Simulation summary

1. short-circuited TiN(111)/Hf0.5Zr0.5O2(001)/TiN(111) capacitor with a polar Pca2_1 film and Ti-terminated electrodes, 8 cation planes thick, ordered alloy, rock-salt TiN strained to fit the film, abrupt single-domain model, polarization counted from cubic fluorite, with Al in place of the metal of the electrode's first plane at its top interface: PBEsol on r2SCAN+rVV10 geometries (remark: not checked against measurements; electrons in the film probably pin an interface's barrier; such voltages were far off in lab checks, mostly with the wrong sign) top-minus-bottom electron barrier asymmetry at D = 0, expressed as a voltage -0.14 V
2. (001)-oriented polar orthorhombic Hf0.5Zr0.5O2 (space group Pca2_1) between short-circuited (110)-oriented tungsten electrodes, 8 cation planes thick, ordered alloy, bcc W strained to fit the film, abrupt single-domain model, polarization counted from cubic fluorite, with Mg in place of all the outermost cations and 1 O removed for each outermost cation at its top interface: LDA on r2SCAN+rVV10 geometries (remark: not checked against measurements; such voltages were far off in lab checks, mostly with the wrong sign) top-minus-bottom electron barrier asymmetry at D = 0, expressed as a voltage 0.67 V
3. a shorted capacitor of wurtzite Al0.67Sc0.33N (0001) between Mo(110) electrodes, 8 cation planes thick, ordered alloy with zigzag chains of the rarer cation, bcc Mo strained to fit the film, abrupt single-domain model, with 1/3 N removed and 1/3 O added for each outermost cation at its top interface: LDA on r2SCAN+rVV10 geometries (remark: not checked against measurements; such voltages were far off in lab checks, mostly with the wrong sign) top-minus-bottom electron barrier asymmetry at D = 0, expressed as a voltage -0.24 V